| Crystal | Symmetry | System | Functional | Remark | ¹⁷O HFC principal value A$_{ii}$ (lowest in magnitude) [MHz] | ¹⁷O A-tensor eigenvalue of intermediate magnitude [MHz] | Oxygen-17 hyperfine interaction tensor eigenvalue farthest from zero [MHz] | Core-polarization contribution to the ¹⁷O isotropic hyperfine coupling constant [MHz] |
|---|---|---|---|---|---|---|---|---|
| monoclinic hafnia | #14 | O-site Se, charge +1, spin 1/2, on the O site with 3 Hf at a mean 2.08 Å, about C1 symmetry, nucleus: O with 4 Hf at 2.17 to 2.27 Å, 2.81 Å from the atom with the most spin | HSE06 | this charge is never the stable one | -17.1 | -17.1 | -45.6 | 7.74 |
| α-aluminum oxide | - | defect pair of Al-site C and Al-site Ga, charge +3, spin 1, about C1 symmetry, nucleus: O with 4 Al at 1.89 to 2.05 Å, 4.49 Å from the atom with the most spin | HSE06 | - | 1.91 | 2.09 | -55.8 | 16.1 |